Computed values

When a 2D sheet of NbSe2 (+1.5% uniaxial strain in its plane, at right angles to a shortest lattice vector, other dimensions held) is calculated with optB88-vdW, the lowest Γ-point phonon frequency excluding acoustic modes (imaginary reported as negative) is 120.6 cm^-1.